Simulation summary

the gas-phase dissociative ionization e⁻ + Mg(NMe2)(OH) → Mg(OH) + NMe2⁺ (rearranged) + 2 e⁻; ωB97M-V//ωB97X-D3(BJ) (remark: not checked against measurements); thermochemical threshold energy at 0 K 8.66 eV
the gas-phase dissociative ionization e⁻ + LaCp2(SiH3) → LaCp(SiH3)⁺ (rearranged) + Cp + 2 e⁻; PBE0-D3(BJ)//ωB97X-D3(BJ) (remark: not checked against measurements); thermochemical threshold energy at 0 K 9.22 eV
gas-phase dissociative electron attachment e⁻ + BMe2(dmp) → BMe2⁻ + dmp, dmp: 3-dimethylaminopropyl; r2SCAN-D4//ωB97X-D3(BJ) (remark: not checked against measurements); thermochemical threshold energy at 0 K 4.63 eV
the gas-phase dissociative ionization e⁻ + Ni(MeCp)(OH) → Ni(MeCp)⁺ + OH + 2 e⁻; CCSD(T)//ωB97X-D3(BJ) (remark: not checked against measurements; a ground state's spin is unsure); thermochemical threshold energy at 0 K 10.90 eV
gas-phase dissociative electron attachment e⁻ + BH(iPr)2 → BH(iPr)⁻ + iPr; PBE0-D3(BJ)//ωB97X-D3(BJ) (remark: not checked against measurements; a ground state's spin is unsure); thermochemical threshold energy at 0 K 3.94 eV
the gas-phase dissociative electron attachment e⁻ + La(vinyl)3 → La(vinyl)2 + C2H3⁻; r2SCAN-D4//ωB97X-D3(BJ) (remark: not checked against measurements); thermochemical threshold energy at 0 K 2.61 eV
gas-phase ion-pair formation e⁻ + MnCp(CO)(NCMe) → Mn(CO)(NCMe)⁺ (rearranged) + Cp⁻ + e⁻, NCMe: acetonitrile; PBE0-D3(BJ)//ωB97X-D3(BJ) (remark: not checked against measurements; a ground state's spin is unsure); thermochemical threshold energy at 0 K 6.63 eV
gas-phase dissociative electron attachment e⁻ + SiCl3(NEt2) → SiCl2(NEt2) + Cl⁻; CCSD(T)//ωB97X-D3(BJ) (remark: not checked against measurements); thermochemical threshold energy at 0 K 1.23 eV
gas-phase dissociative ionization e⁻ + Sn(hmds)(OH) → Sn(OH)⁺ + hmds + 2 e⁻, hmds: bis(trimethylsilyl)amido; PBE0-D3(BJ)//ωB97X-D3(BJ) (remark: not checked against measurements); thermochemical threshold energy at 0 K 10.16 eV
the gas-phase dissociative electron attachment e⁻ + IrCp(vtms)(CO) → IrCp(vtms)⁻ (rearranged) + CO, vtms: vinyltrimethylsilane; ωB97M-V//ωB97X-D3(BJ) (remark: not checked against measurements; far from the other functionals); thermochemical threshold energy at 0 K 1.18 eV
gas-phase ion-pair formation e⁻ + W(CO)4(NCMe) → W(CO)4⁻ + MeCN⁺ + e⁻, NCMe: acetonitrile; B2GP-PLYP-D3(BJ)//ωB97X-D3(BJ) (remark: not checked against measurements); thermochemical threshold energy at 0 K 11.75 eV
the gas-phase dissociative ionization e⁻ + TeMe(OSiMe3) → Te(OSiMe3)⁺ + CH3 + 2 e⁻; PBE0-D3(BJ)//ωB97X-D3(BJ) (remark: not checked against measurements); thermochemical threshold energy at 0 K 10.04 eV
gas-phase dissociative ionization e⁻ + NbPhF4 → NbF4⁺ + Ph + 2 e⁻; B2GP-PLYP-D3(BJ)//ωB97X-D3(BJ) (remark: not checked against measurements); thermochemical threshold energy at 0 K 11.14 eV
the gas-phase dissociative ionization e⁻ + SnH3(NHtBu) → SnH3⁺ + NHtBu + 2 e⁻; CCSD(T)//ωB97X-D3(BJ) (remark: not checked against measurements); thermochemical threshold energy at 0 K 10.58 eV
gas-phase ion-pair formation e⁻ + CoCp(thf) → CoCp⁻ + THF⁺ + e⁻, thf: tetrahydrofuran; B2GP-PLYP-D3(BJ)//ωB97X-D3(BJ) (remark: not checked against measurements; a structure keeps a stray imaginary mode); thermochemical threshold energy at 0 K 9.72 eV
gas-phase dissociative ionization e⁻ + Fe(CO)3(py) → Fe(CO)2(py) + CO⁺ + 2 e⁻, py: pyridine; PBE0-D3(BJ)//ωB97X-D3(BJ) (remark: not checked against measurements); thermochemical threshold energy at 0 K 15.48 eV